Simulation summary

a collision-limit estimate on PBE0-D3(BJ) predicts that the gas-phase reaction HfBr(NMe2)3 → Hf(NMe2)3 + Br (remark: not checked against measurements) has an upper bound on log10(k∞/s⁻¹) at 200 °C of -35.2, an upper bound on log10(k∞/s⁻¹) at 300 °C of -26.1 and an upper bound on log10(k∞/s⁻¹) at 400 °C of -19.7.
harmonic transition-state theory on rev-vdW-DF2 predicts that the reaction Al(acac)I2* → Al(acac)I* + I* on Al/Rh-terminated RhAl(110) (acac: acetylacetonate) (remark: this method missed its lab check on barriers; the barrier may be too low, as DFT didn't follow the whole path) has a log10 of the reactive uptake coefficient per gas-surface collision at T = 300 °C of 0.0.